Simulation summary

Cu3Al(001)/AgCoO2(0001)
functional: r2SCAN+rVV10
remark: this method failed a lab check: work of separation
ideal work of separation (W_sep): 2.45 J m-2

Fm-3m ScN(100) on Pmc21 AlGaN2(010) [wurtzite (10-10)]
functional: r2SCAN+rVV10
ideal work of separation (W_sep): 1.22 J m-2
minimum distance across the interface d_min: 2.13 Å
dipole-induced potential shift at the interface: -1.16 eV

Ag5SbS4(010)/SrHfO3(101) stack
functional: r2SCAN+rVV10 with HSE06 band edges
E_v(Ag5SbS4) - E_v(SrHfO3): 1.81 eV
E_c(Ag5SbS4) - E_c(SrHfO3): -2.45 eV

crystalline Ti3Hf deposited on a-ZrO2, with 7 interfacial O atoms per nm²
functional: DFT-r2SCAN
remark: a learned potential made the glass
work function Φ of the detached electrode: 3.906 eV
work per unit area to separate the interface without relaxation: 3.638 J m-2

film of YPt3 on 3C-SiC(100)
functional: DFT-r2SCAN
γ_int: 0.34 J m-2

TeO2/GaS van der Waals heterostructure
functional: HSE06 with r2SCAN's spin-orbit shift
calculated band gap of GaS: 3.297 eV
calculated band gap of TeO2: 3.665 eV

PtTl deposited on a-HfO2
functional: DFT-r2SCAN
remark: a learned potential made the glass
work function Φ of the detached electrode: 3.826 eV
work per unit area to separate the interface without relaxation: 0.401 J m-2

P42/mnm ZnF2(101) on Fm-3m CrN(100)
functional: r2SCAN+rVV10
ideal work of separation (W_sep): 1.45 J m-2
minimum distance across the interface d_min: 2.01 Å
dipole-induced potential shift at the interface: 0.63 eV

Zr3Al3C5(0001)/Nb4N5(100)
functional: r2SCAN+rVV10
ideal work of separation (W_sep): 2.14 J m-2
minimum distance across the interface d_min: 1.81 Å
work function difference (Zr3Al3C5 minus Nb4N5): -1.71 eV

Pm-3m PdCu3(110) on I-42m Ag2BaGeS4(110)
functional: r2SCAN+rVV10
remark: this method failed a lab check: work of separation
ideal work of separation (W_sep): 1.65 J m-2

RuAl(110)/AlAs(110)
functional: r2SCAN+rVV10
minimum distance across the interface d_min: 2.37 Å
dipole-induced potential shift at the interface: 0.29 eV

R-3m As(0001) on P-4m2 HgCdTe2(001) [zincblende (100)]
functional: r2SCAN+rVV10 with HSE06 band edges
remark: this method failed a lab check: a barrier's change between two metals on one substrate
n-type Schottky barrier height: -0.01 eV
p-type Schottky barrier height: 0.44 eV

KTaO3/SrHf0.5Ti0.5O3 heterostructure on a (001) KTaO3 substrate
functional: a dielectric-dependent hybrid + spin-orbit coupling
remark: this method failed a lab check: barrier for electrons
E_c(SrHf0.5Ti0.5O3) - E_c(KTaO3): 0.850 eV

crystalline Pt3Ag deposited on a-Al2O3, with 2 interfacial O atoms per nm²
functional: DFT-r2SCAN
remark: a learned potential made the glass; this method failed its lab check
WF_eff: 5.841 eV

film of TiN on H-terminated diamond(111)
functional: DFT-r2SCAN
γ_int: 0.54 J m-2

film of Cd on BeTe(001)
functional: r2SCAN with HSE06 band edges
remark: this method failed a lab check: a barrier's change between two contacts on one III–V crystal; this method failed a lab check: a barrier's change between two nitrides or other such compounds on Si or Ge
n-type Schottky barrier height: 1.95 eV
p-type Schottky barrier height: 0.46 eV

P43212 SiO2(001) on Fdd2 Ag2O3(010)
functional: r2SCAN+rVV10 with HSE06 band edges
E_v(SiO2) - E_v(Ag2O3): -0.98 eV
E_c(SiO2) - E_c(Ag2O3): 4.91 eV

a-Ga0.8Zn0.2O1.4/InP interface
functional: r2SCAN with hybrid band edges
remark: a learned potential made the glass; this method failed its lab check
E_c(Ga0.8Zn0.2O1.4) - E_c(InP): 0.401 eV
E_v(InP) - E_v(Ga0.8Zn0.2O1.4): 2.91 eV

crystalline TaC on amorphous HfO2 with 4.5 O/nm² between them
functional: DFT-r2SCAN
remark: a learned potential made the glass
work function Φ of the detached electrode: 6.834 eV

Yb(100)/Ba3SiO5(001)
functional: r2SCAN+rVV10
remark: this method failed a lab check: work of separation
ideal work of separation (W_sep): 0.97 J m-2

Ge/Si(001) heterostructure with an interfacial Ge or Si atom replaced by C, 1.69 x 10^14 cm^-2
functional: DFT-r2SCAN
energy of the substitutional solute deep inside the Si region, relative to the primary interface site: 0.03 eV
energy at the substitutional site in the sixth Si atomic layer relative to the main interface site: 0.03 eV
ΔE (substituting for Si in Si atomic layer 3, relative to the main interface site): 0.01 eV
energy at the substitutional site in the second Si atomic layer relative to the main interface site: 0.00 eV
energy on the substitutional site in the first atomic layer of Si relative to the main interface site: 0.25 eV
energy on the substitutional site in the first atomic layer of Ge relative to the main interface site: 0.15 eV

YScO3(100)/monolayer WS2
functional: r2SCAN+rVV10
remark: this method missed its lab check
static relative permittivity of the film normal to the interface: 20.2

Re(0001) on top of CuAl2-structured Ta2Si(112)
functional: r2SCAN+rVV10
separation work: 4.80 J m-2
adhesion work (no more than twice the surface energy of the metal): 4.80 J m-2
wetting angle: 60 °
interfacial spacing d: 2.04 Å

film of TaSi2 on Si(100), with segregated F
functional: r2SCAN with HSE06 band edges
remark: this method failed its lab check
n-type Schottky barrier height: 0.51 eV
p-type Schottky barrier height: 0.60 eV

bilayer CrPSe3
functional: r2SCAN+rVV10
remark: this method failed a lab check: work of separation
work of adhesion (W_ad): 0.308 J m-2

film of YCu5 on diamond(111)
functional: r2SCAN with HSE06 band edges
remark: this method failed its lab check
n-type Schottky barrier height: 3.99 eV
p-type Schottky barrier height: 1.31 eV

P-31c Ti6O(10-11) on Pm-3m TbMg(110)
functional: r2SCAN+rVV10
ideal work of separation (W_sep): 2.62 J m-2
minimum distance across the interface d_min: 2.71 Å
work function difference (Ti6O minus TbMg): -0.15 eV

Cu(111) on Zr-ended SrZrO3(101) (orthorhombic perovskite structure)
functional: r2SCAN+rVV10
remark: this method failed a lab check: a work of adhesion's change between two substrates
separation work: 1.17 J m-2
adhesion work (no more than twice the surface energy of the metal): 1.17 J m-2
wetting angle: 112 °

a-Ba0.8Ta0.2O1.3/GaN interface
functional: r2SCAN with hybrid band edges
remark: a learned potential made the glass
E_v(GaN) - E_v(Ba0.8Ta0.2O1.3): 0.188 eV

Au3Ba deposited on a-Al2O3
functional: DFT-r2SCAN
remark: a learned potential made the glass; this method failed a lab check: effective work function on HfO₂
WF_eff: 3.455 eV

I4/mcm SrS2(112) on P63/mmc MoS2(0001)
functional: r2SCAN+rVV10
ideal work of separation (W_sep): 0.43 J m-2
minimum distance across the interface d_min: 2.95 Å
dipole-induced potential shift at the interface: -0.58 eV

Ni3Sn4(100)/Sc2C(01-11)
functional: r2SCAN+rVV10
ideal work of separation (W_sep): 3.03 J m-2
minimum distance across the interface d_min: 1.87 Å
work function difference (Ni3Sn4 minus Sc2C): 1.05 eV